Simulation summary

Calculations on an antiparallel bilayer of H-WTe2 on HfS2 sliding from AbC AcA to AbC BaB stacking (sites lettered from the bottom, anions in capitals, strained to a common lattice) with DFT (LDA) (remark: not checked against measurements; rough, as the gap is nearly or fully closed) yield a change in the electrostatic potential step (vacuum above minus below) of -77.8 mV, a switchable 2D polarization (half the magnitude of the change in the vertical dipole per area) of 0.344 pC/m, a sliding barrier (out of AbC AcA stacking) of 47.45 meV per unit cell, a sliding barrier per area (out of AbC AcA stacking) of 4.431 meV/Å², a sliding barrier (out of AbC BaB stacking) of 1.13 meV per unit cell and a peak interlayer shear stress (out of AbC AcA stacking) of 772 MPa.

Calculations on ZrSSe on SnSe2 with the Se plane at the interface (Se-Zr-S upward), sliding from AbC AcB to AbC BaC stacking (sites lettered from the bottom, anions in capitals, strained to a common lattice) with HSE06-D3(BJ) on r2SCAN+rVV10 geometries (remark: not checked against measurements) yield a change in the electrostatic potential step (vacuum above minus below) of -95.0 mV and a switchable 2D polarization (half the magnitude of the change in the vertical dipole per area) of 0.421 pC/m.

Calculations on a bilayer of BiTeBr (Te-Bi-Br from the bottom) sliding from AbC AcB to AbC BaC stacking (sites lettered from the bottom, anions in capitals) with HSE06-D3(BJ) on r2SCAN+rVV10 geometries (remark: not checked against measurements) yield a change in the electrostatic potential step (vacuum above minus below) of -0.4 mV and a switchable 2D polarization (half the magnitude of the change in the vertical dipole per area) of 0.002 pC/m.